DFT results

reactant complex of the gas-phase ligand exchange WOCl4 + SiH3N(CH3)2 → WO(N(CH3)2)Cl3 + SiH3Cl, S = 0 / r²SCAN-D4//ωB97X-D3(BJ) (remark: not checked against measurements) / H_rel (298 K, separated reactants as zero) -51.6 kJ mol⁻¹
reactant complex of the gas-phase oxidative addition Mo(CH2CHCH2)Cp(CO) + SiH4 → MoH(CH2CHCH2)(SiH3)Cp(CO), S = 0 / ωB97M-V//ωB97X-D3(BJ) (remark: not checked against measurements) / H_rel (298 K, separated reactants as zero) -5.4 kJ mol⁻¹
pre-reactive complex in the gas-phase reaction of HfCl4 with Si(OCH3)(OSiH3)3 to give Hf(CH3O)Cl3 and SiCl(OSiH3)3, singlet; second reactant: a molecular model of a methoxy group; surface modeled: silica / ωB97M-V//ωB97X-D3(BJ) (remark: not checked against measurements) / H_rel (298 K, separated reactants as zero) -104.1 kJ mol⁻¹
the product complex of the gas-phase ligand exchange NbF5 + TiCl4 → NbClF4 + TiCl3F, singlet / PBE0-D3(BJ)//ωB97X-D3(BJ) (remark: not checked against measurements) / H_rel (298 K, separated reactants as zero) -33.9 kJ mol⁻¹